Compound  System  Method  Sn 5s AO contribution to the ionized MO (vertical ionization) [%]  Cl 3p AO contribution to the ionized MO (vertical ionization) [%]  Sn 5p AO contribution to the ionized MO (vertical ionization) [%]  N 2p AO contribution to the ionized MO (vertical ionization) [%]  Root-mean-square orbital radius r_rms of the electron removed by vertical ionization [Å]
gaseous SnCl(NH2)  name: amidochlorotin  ωB97M-V//ωB97X-D3(BJ)  34  27  24  9  2.0